First-principles data

Sr3SiO(010) covered by Hf3Te2(001) by r2SCAN+rVV10 with HSE06 band edges (remark: this method failed a lab check: a barrier's change between two metals on one substrate) => electron Schottky barrier 0.75 eV, hole Schottky barrier -0.07 eV
Fm-3m La(100) on P21 HfZrO4(001) [ferroelectric hafnia (100)] by r2SCAN+rVV10 with HSE06 band edges (remark: this method failed a lab check: a barrier's change between two metals on one substrate) => electron Schottky barrier 1.25 eV, hole Schottky barrier 4.47 eV
InGaZnO4(11-20) covered by TaNi3(100) by r2SCAN+rVV10 with HSE06 band edges (remark: this method failed a lab check: a barrier's change between two metals on one substrate) => electron Schottky barrier -0.02 eV, hole Schottky barrier 3.01 eV
PtBi2 on 6H-SiC(000-1) by r2SCAN with HSE06 band edges (remark: this method failed its lab check) => electron Schottky barrier 1.38 eV, hole Schottky barrier 1.53 eV
NiSi on Si(111), with segregated Pt by r2SCAN with HSE06 band edges (remark: this method failed its lab check) => electron Schottky barrier 0.65 eV, hole Schottky barrier 0.47 eV
TaC on Cd2SeTe(110) by r2SCAN with HSE06 band edges (remark: this method failed a lab check: a barrier's change between two contacts on one III–V crystal; this method failed a lab check: a barrier's change between two nitrides or other such compounds on Si or Ge) => electron Schottky barrier -0.31 eV, hole Schottky barrier 1.40 eV
interface between a-Si0.7Mg0.3O1.7 and GaN by r2SCAN with hybrid band edges (remark: a learned potential made the glass; this method failed a lab check: barrier for electrons) => conduction band discontinuity (insulator relative to the semiconductor) 3.728 eV
Ti2AlN on InAlP2(001) by r2SCAN with HSE06 band edges (remark: this method failed a lab check: a barrier's change between two contacts on one III–V crystal; this method failed a lab check: a barrier's change between two nitrides or other such compounds on Si or Ge) => electron Schottky barrier 0.84 eV, hole Schottky barrier 1.39 eV